Y₇Pt₂Se₂ (space group Imm2), (010)-oriented surface, 15.1 Å thick
functional: HSE06
computed band gap: 0.00 eV

Ni₅SnAs₂, thin film exposing the (001) face, roughly 11 angstroms thick, using the ordered phase's crystallographic axes, outermost arsenic atoms replaced by bismuth
functional: r2SCAN
computed band gap: 0.00 eV